DFT results

reaction Rh(acac)(CO)2* + O* → Rh(CO)2* + CH3C(O)2CHC(CH3)O* on Rh(100), acac: acetylacetonate
functional: r2SCAN+rVV10//rev-vdW-DF2
remark: the same calculation in rev-vdW-DF2 missed its lab check; only an estimate, as no saddle converged
transition-state energy relative to the separately adsorbed reactants: 2.79 eV

the reaction Ti(N(CH3)2)2Cl2* + H* → Ti(N(CH3)2)2Cl* + HCl* on Si-terminated C49-TiSi2(021) (axes a < c < b)
functional: optB88-vdW//rev-vdW-DF2
remark: the same calculation in rev-vdW-DF2 missed its lab check
transition-state energy relative to the separately adsorbed reactants: 1.51 eV

reaction Ru(dmpd)2* + H* → Ru(dmpd)* + Hdmpd* on Ru(10-11), Hdmpd: 2,4-dimethyl-1,3-pentadiene, dmpd: 2,4-dimethylpentadienyl
functional: r2SCAN+rVV10//rev-vdW-DF2
remark: the same calculation in rev-vdW-DF2 missed its lab check; the path may rise further; a lower path, on which other bonds change too, may exist; only an estimate, as no saddle converged
transition-state energy relative to the separately adsorbed reactants: 0.30 eV

step MoOCl₄* + H* → MoOCl₃* + HCl* on Mo(321) with a preadsorbed H coverage of 10.8 nm⁻², in-plane cell area 1.11 nm²
functional: r2SCAN+rVV10//rev-vdW-DF2
remark: the same calculation in rev-vdW-DF2 missed its lab check on clean surfaces' barriers; it may split as it lands; close to its periodic image, so may depend on the cell's size; the path's real top is probably higher; only an estimate, as no saddle converged; further bonds break past the saddle
transition-state energy relative to the separately adsorbed reactants: 1.01 eV

*CCH₂CHCCCHCHC + *O → *CCHCHCCCHCHC + *OH on Ir(100)
functional: RPBE//rev-vdW-DF2
remark: a much lower path may exist
transition-state energy relative to the separately adsorbed reactants: 1.14 eV

*NiCl₂ + *Zn → *NiCl + *ZnCl on Ni(111)
functional: RPBE//rev-vdW-DF2
remark: close to its periodic image, so may depend on the cell's size
transition-state energy relative to the separately adsorbed reactants: 0.41 eV

reaction Hf(CH3O)(MeCp)2(NH2)* + H* → Hf(MeCp)2(NH2)* + CH3OH* on Hf/N-terminated HfN(100)
functional: RPBE//rev-vdW-DF2
remark: the barrier may be too low, as DFT didn't follow the whole path; the barrier may be far too high, as the path may not begin at the reactant's lowest pose
transition-state energy relative to the separately adsorbed reactants: 3.02 eV

reaction of cyclopentadienylzirconium trichloride (ZrCpCl3*) with AlH₃* to ZrCpCl2* + AlH₃Cl* on Al-terminated D0_23 ZrAl₃(110)
functional: optB88-vdW//rev-vdW-DF2
remark: the same calculation in rev-vdW-DF2 missed its lab check; the saddle is mainly another motion than the bond's breaking; further bonds break past the saddle
transition-state energy relative to the separately adsorbed reactants: 0.54 eV

surface reaction MoCl₄* + SiCl₃* → MoCl₃* + SiCl₄* on an Mo/Si-terminated (110) slab of tetragonal MoSi₂
functional: RPBE//rev-vdW-DF2
transition-state energy relative to the separately adsorbed reactants: 1.05 eV

the reaction Ni(Me-amd)2* + H* → Ni(Me-amd)* + HMe-amd* on Al-terminated Ni2Al3(10-11), HMe-amd: N,N'-dimethylacetamidine, Me-amd: N,N'-dimethylacetamidinate
functional: optB88-vdW//rev-vdW-DF2
remark: the same calculation in rev-vdW-DF2 missed its lab check; the saddle is only one stage's, and another may be higher; a lower path, on which other bonds change too, may exist; the barrier may be far too high, as the path may not begin at the reactant's lowest pose; DFT didn't follow the whole path
transition-state energy relative to the separately adsorbed reactants: 1.54 eV

H₂* + O* → OH* + H* step on the Al/Ru-terminated (110) facet of RuAl
functional: r2SCAN+rVV10//rev-vdW-DF2
remark: the same calculation in rev-vdW-DF2 missed its lab check; DFT didn't follow the whole path; the slab's lower magnetic state isn't used
transition-state energy relative to the separately adsorbed reactants: 1.59 eV